| compound | space group | case | theory | remark | result | experimental value |
|---|---|---|---|---|---|---|
| Zr2RuZn | P4/mmm | - | PBEsol | without LO-TO splitting | highest zone-center phonon frequency 227 cm-1 | - |
| thallium hafnium bromide | C2/m | - | HSE06 | - | formation energy -1.39 eV/atom | - |
| M-type lutetium orthotantalate | - | (001) biaxial strain, ε = -2.4% | r²SCAN50+SOC | - | theoretical smallest direct gap 9.116 eV | - |
| Zr6Ta3IrRh2 | Cmmm | - | BEEF-vdW | - | volume 19.2 Å³/atom | - |
| SnSi2Ge3 | Cm | (001) biaxial strain, ε = +1% | r²SCAN | - | longest distance from Sn to its first shell of neighbours 2.661 Å; strain normal to the (001) plane -0.579 % | - |
| titanite-type CaGe2O5 | C2/c | under uniaxial strain of -3% in the [010] direction | PBEsol | - | static dielectric constant 12.0 | unstrained CaGe2O5 (phase not stated): static permittivity = 10.9 (ceramic, at 10 GHz) |
| V2IrC | R3m | - | PET-OMAD-S (machine-learned potential) | without LO-TO splitting | highest zone-center phonon frequency 733 cm-1 | - |
| LaCoSb2 | P4/nmm | - | r²SCAN | - | volume 24.7 Å³/atom | - |
| ZrGeO4 | Cmmm | -2.25% uniaxial strain along [100], other dimensions held | PBEsol | - | energy relative to the unstrained cell 8.273 meV/atom; uniaxial stress, positive in tension -10.71 GPa | - |
| HfScB4 | P6/mmm | - | HSE06 | - | volume 9.9 Å³/atom | - |
| InGa4Sb5 | R3m | - | HSE06 | - | theoretical smallest direct gap 0.407 eV | - |
| Ga2AlP3 | P3m1 | in the Ga2AlAs3 lattice | DSH | - | theoretical band gap 2.06 eV | - |
| hcp platinum | - | - | r²SCAN | - | density 20.96 g/cm³; mean distance to the nearest neighbour 2.737 Å; lattice constant a 2.737 Å; lattice constant c 4.766 Å; mean distance from the Pt site to its 12 nearest neighbours 2.798 Å | Pt (cubic, Fm-3m): density = 21.4 g/cm³ |
| YTl2BiSeS3 | Pm | - | SevenNet-0 (machine-learned potential) | - | bulk modulus 38 GPa | - |
| Pb3Zn2S2Se3 | R3m | on the lattice of Pb3Sn2S2Se3 | r²SCAN | without LO-TO splitting | highest zone-center phonon frequency 226 cm-1 | - |
| GeIBr2 | C2/m | under an applied pressure of 4 GPa | optB88-vdW | - | theoretical band gap 1.40 eV | - |
| LiCuS | F-43m | - | PBEsol | - | lowest optical phonon at the zone centre (negative if imaginary) 168.2 cm⁻¹; birefringence (extraordinary less ordinary index) 0.000 | - |
| HfCuZn6 | P4/mmm | - | HSE06 | - | lowest optical phonon at the zone centre (negative if imaginary) 54.43 cm⁻¹ | - |
| V6Nb | R-3 | on the lattice of Ta6Nb | MACE-MPA-0 (machine-learned potential) | - | lowest optical phonon at the zone centre (negative if imaginary) -54.75 cm⁻¹ | - |
| Ba3HfZrTiO9 | P3m1 | - | r²SCAN | doubtful | hole mass (harmonic mean over directions) 1.264 m_e | - |
| Al3NPAs | P3m1 | - | PBEsol | - | shear modulus (Hill average) 38.16 GPa; Young's modulus (Hill average) 100.9 GPa; elastic constant C11 138.5 GPa; elastic constant C12 71.82 GPa; elastic constant C13 57.67 GPa; elastic constant C33 207.3 GPa | - |
| CsRbMgCdP2 | Pmm2 | - | r²SCAN | - | density 4.051 g/cm³; mean distance to the nearest neighbour 2.963 Å; mean distance from Mg to its 4 nearest neighbours 2.686 Å; mean distance from Cd to its 4 nearest neighbours 2.686 Å | - |
| ScMnAsO | P4/nmm | (001) biaxial strain, ε = -0.5% | HSE06 | doubtful | volume 16.1 Å³/atom | - |
| caesium orthovanadate | Imm2 | - | r²SCAN | doubtful | hole mass (harmonic mean over directions) 4.363 m_e | - |
| ScPdAgZn | Imm2 | - | PBEsol | - | volume 16.2 Å³/atom | - |
| Y2Mn2CoNiGe4 | C222 | - | MACE-MPA-0 (machine-learned potential) | - | formation energy -0.57 eV/atom | - |
| RbAuF6 | R-3m | - | LDA | - | volume 14.4 Å³/atom | - |
| Pb5SnSe3Te3 | P3m1 | - | HSE06 | - | volume 31.5 Å³/atom | - |
| CaYTeSe | R3m | - | LDA | - | formation energy -1.78 eV/atom | - |
| CsVAs2 | Fd-3m | - | PBEsol | without LO-TO splitting | highest zone-center phonon frequency 359 cm-1 | - |
| TiNi2Al9 | P-1 | - | PET-OMat-S (machine-learned potential) | doubtful: the cell and its end members may not have kept one structure | energy of mixing from NiAl3 and TiAl3 in the C2/m structure 43.86 meV/atom | - |
| MnFe | Pmmn | - | MACE-MPA-0 (machine-learned potential) | - | volume 10.4 Å³/atom | - |